- CsRbCdH₄ in #63: hybrid DFT (HSE06) calculated least direct gap 4.35 eV, calculated band gap with spin-orbit coupling 4.16 eV
- N2TeS2 in C2/m: r²SCAN+rVV10 elastic constant (C44) 4.5 GPa, elastic constant (C55) 3.1 GPa, elastic constant (C66) 25.7 GPa, elastic constant (C15) -1.9 GPa, elastic constant (C25) 1.9 GPa, elastic constant (C35) -0.5 GPa
- C₁₁H₁₁NO₄ in #4: r²SCAN+rVV10 field gradient Vzz (N) -8.58 ×10²¹ V/m², field gradient's asymmetry (N) 0.26, quadrupole coupling size (N) 4.24 MHz, highest NQR line (N) 3.46 MHz
- BaFeTeO₆ in #149: r²SCAN+U effective density of valence states at 300 K 1.7e+20 per cm³, distance to the next valence band of its spin 0.96 eV, distance to the valence top of the other spin 0.93 eV
- LaPt₄Ag in #216: DFT (r2SCAN) formation energy -0.79 eV/atom
- Mg₂PdSi₂ in #127: DFT (r2SCAN) formation energy -0.36 eV/atom
- Mg₂In₂Se₅ in #164: r²SCAN+rVV10 shifted to the HSE06 gap refractive index at 589 nm (across c) 2.63, refractive index at 589 nm (along c) 3.03
- RbTaSBr₄ in #5: r²SCAN+rVV10 electron density of states mass 1.9 m_e, effective density of conduction states at 300 K 6.4e+19 per cm³, distance to the next conduction band 0.53 eV, hole mass 2.6 m_e, hole density of states mass 6.4 m_e, effective density of valence states at 300 K 4.1e+20 per cm³
- Tl2TbYS4 in P2/m: r²SCAN+rVV10 electron density of states mass 1.6 m_e, effective density of conduction states at 300 K 5.1e+19 per cm³, distance to the next conduction band 0.03 eV, hole mass 0.36 m_e, hole density of states mass 0.40 m_e, effective density of valence states at 300 K 6.4e+18 per cm³
- Sc₃Zr₂NbN₆ in #12: DFT (r2SCAN) electrons per atom (filled shells, Sc 3d) 1.5, band centre from the Fermi level (filled shells, Sc 3d) -4.08 eV, electrons per atom (filled shells, Zr 4d) 2.3, band centre from the Fermi level (filled shells, Zr 4d) -4.47 eV, electrons per atom (filled shells, Nb 4d) 3.4, band centre from the Fermi level (filled shells, Nb 4d) -3.77 eV
- RhPdCuIn in #216: DFT (r2SCAN) nearest neighbours (Pd–Cu) 2.68 Å, nearest neighbours (Rh–Cu) 2.68 Å, nearest neighbours (Rh–In) 2.68 Å
- Sr₂YAgCu₂O₇ in #46: r²SCAN+U formation energy -2.00 eV/atom
- K₃Sr₂PaTe₆ in #12: r²SCAN shifted to the HSE06 gap with spin–orbit coupling refractive index at long wavelengths 2.32, electronic permittivity 5.37, refractive index at 589 nm 2.65, birefringence at long wavelengths 0.084, birefringence at 589 nm 0.183, onset of direct absorption at 1 per μm 2.15 eV
- GdTlPo₂ in #166: r²SCAN+rVV10 sizes of spin moments (with spin-orbit coupling, Gd) 7.02 μB
- Ti4AlCN2 in P63/mmc: DFT (r2SCAN) absorption of a small sphere in water (400 to 700 nm) 16 μm²/μm³, absorption of a small sphere in water (700 to 1350 nm) 3.6 μm²/μm³
- TaSbO₅ in #11: DFT (r2SCAN) calculated least direct gap with spin-orbit coupling 3.28 eV
- Mg₄MnTe₄S in #82: r²SCAN+rVV10 electron density of states mass 1.5 m_e, effective density of conduction states at 300 K 4.5e+19 per cm³, distance to the next conduction band of its spin 0.00 eV, hole mass 4.0 m_e, hole density of states mass 7.8 m_e, effective density of valence states at 300 K 5.5e+20 per cm³
- Cs₃ZrF₇ in #8: hybrid DFT (HSE06) calculated least direct gap 7.73 eV, calculated band gap with spin-orbit coupling 7.65 eV
- Ba₄Pd₂Pt in #122: DFT (r2SCAN) electrons per atom (filled shells, Ba 5p) 6.0, band centre from the Fermi level (filled shells, Ba 5p) -14.02 eV, electrons per atom (filled shells, Pd 4d) 9.7, band centre from the Fermi level (filled shells, Pd 4d) -2.62 eV, electrons per atom (filled shells, Pt 5d) 9.5, band centre from the Fermi level (filled shells, Pt 5d) -2.72 eV
- BiTa(P₂O₇)₂ in #14: r²SCAN shifted to the HSE06 gap refractive index at long wavelengths 1.69, electronic permittivity 2.84, refractive index at 589 nm 1.71, birefringence at long wavelengths 0.039, birefringence at 589 nm 0.045, Abbe number 35
- HfSiSe in #129: DFT (r2SCAN) absorption of a small sphere in water (400 to 700 nm) 10 μm²/μm³, absorption of a small sphere in water (700 to 1350 nm) 9.7 μm²/μm³
- Rb₃Fe(PO₄)₂ in #12: r²SCAN+U largest spin moment within a sphere 4.10 μB
- Tl4SmY3S8 in R-3m: r²SCAN+rVV10 formation energy -1.73 eV/atom
- RbZnVCl6 in C2: r²SCAN+U+rVV10 mean electron effective mass 27.00 m_e